Simulation summary

compound & symmetry & case & theory & remark & result \\
\hline
Zn$_{3}$MgSe$_{3}$Te & No. 160 & Cu$_{Zn}$ (site 3 of 3), on 1 of 12 sublattice sites & r²SCAN & doubtful: the moment doesn't fit the electron count, so bands are partly filled on this k-mesh & total magnetic moment per cell 0.556 Bohr magnetons; largest local magnetic moment (spin contribution) 0.138 Bohr magnetons \\
ReWTaS$_{6}$ & - & 2D form & rev-vdW-DF2 & - & IP 5.9 eV \\
Pd$_{2}$Pt$_{3}$ & No. 139 & - & PET-OMat-S (machine-learned potential) & - & volume 15 Å3/atom \\
Zr5MoRh4 & P4/mmm & (110) surface, 4.7 Å film & r2SCAN+SOC & - & E$_{surf}$ 1.7 J m-2 \\